Calculated properties

β-RuP4 (0 0 1) (P-1), 18.5 Å film | PBE (remark: doubtful: it includes the strain energy of another functional's geometry) | surface energy σ: 1.45 J m⁻²
CoNiGeSi (0 1 0) (Pmn21), 15.8 Å film | PBEsol | surface energy σ: 2.43 J m⁻²
bcc Fe (0 0 1) (Im-3m), 4.3 Å film | EAM (force field) | surface energy σ: 1.79 J m⁻²; vs experiment: Fe (Im-3m): mean surface energy 1.95 J/m²
Li2CdZnP2 (R3m), (11-20) surface, 4.2 Å film | PBEsol (remark: doubtful: it includes the strain energy of another functional's geometry) | surface energy σ: 0.57 J m⁻²
Ag2PdSn (1 0 0) (Pmmn), 4.7 Å film | PET-OMAD-S (machine-learned potential) | surface energy σ: 0.89 J m⁻²
3R delafossite CuYO2 (11-20), 3.5 Å film | SevenNet-0 (machine-learned potential) | surface energy σ: 0.75 J m⁻²
antifluorite Mg2Ge (1 1 1) (Fm-3m), 18.4 Å film | PW91 (remark: doubtful: it includes the strain energy of another functional's geometry) | surface energy σ: 0.57 J m⁻²
rocksalt BaO (1 1 0) (Fm-3m), 6.0 Å film | PBE | surface energy σ: 0.95 J m⁻²